Computed values

ordered BaIn<sub>3.5</sub>Al<sub>0.5</sub> in P-4m2, neutral hydrogen interstitial defect, 40-atom host supercell / optB88-vdW / density of states within about 0.4 eV of the Fermi energy: 0.304 states/eV per atom
Ge3 Hf1 P1 Rh6 in P-6m2, neutral hydrogen interstitial defect, 33-atom simulation cell, with respect to the elemental phases / r²SCAN-L (remark: doubtful: it includes the strain energy of another functional's geometry) / energy of formation: 0.53 eV
FrLuS2 in R-3m / r²SCAN+SOC / formation enthalpy: -2.05 eV per atom
Ta2W5 in R-3m / MACE-MPA-0 (machine-learned potential) / atomic volume: 16.6 Å³ per atom
Pd6 Si1 Sn2 in P-62m / PET-MAD-S 1.6 (machine-learned potential) / VRH shear modulus G: 37.90 GPa / E<sub>Hill</sub>: 104.0 GPa / C11: 202.9 GPa / C12: 118.8 GPa / C13: 121.4 GPa / C33: 135.3 GPa
La2 Se3(0001) slab in R-3c, thickness t = 9.8 Å / HSE06 hybrid DFT / valence band maximum below the vacuum level: 7.39 eV
Al5 Ga1 in P-3m1, germanium-on-gallium substitution, 1 of 4 replaced / r2SCAN meta-GGA / lattice parameter a: 2.855 Å / lattice constant c: 13.69 Å / mean distance between the dopant and its 12 nearest neighbours: 2.842 Å / volumetric strain based on volume per atom: 0.293 %
ordered ZnS<sub>0.125</sub>Se<sub>0.875</sub> in P1 / M06 / calculated largest eigenvalue gap in the neighborhood of the Fermi level: 3.126 eV / calculated gap between the highest occupied and lowest unoccupied levels: 3.126 eV